{"formula": "Pd4B", "sg": "C2/c", "case": "(001) surface", "xc": "r2SCAN meta-GGA", "surface energy [J/m²]": 1.51}
{"formula": "Sc5Si3", "sg": "No. 193", "case": "(11-22)-oriented surface", "xc": "DFT (PBEsol)", "surface energy [J/m²]": 1.57}
{"formula": "AgZr15O32", "sg": "No. 1", "case": "(131)-oriented surface", "xc": "r2SCAN meta-GGA", "surface energy [J/m²]": 1.15}
{"formula": "BaBi2O6", "sg": "No. 162", "case": "(11-22)-oriented surface", "xc": "r2SCAN meta-GGA", "surface energy [J/m²]": 0.78}
{"formula": "Ba3Pb2(BO3)3Br", "sg": "C2221", "case": "(111) surface", "xc": "r2SCAN meta-GGA", "remark": "perhaps lowered by a distortion", "surface energy [J/m²]": 0.60}
{"formula": "orthorhombic CrB", "case": "(010)-oriented surface", "xc": "r2SCAN meta-GGA", "surface energy [J/m²]": 2.91}
{"formula": "MnFe3", "sg": "No. 123", "case": "(103)-oriented surface", "xc": "r2SCAN meta-GGA", "surface energy [J/m²]": 2.30}
{"formula": "Nb14S5", "sg": "No. 62", "case": "(001)-oriented surface", "xc": "r²SCAN+rVV10", "surface energy [J/m²]": 2.13}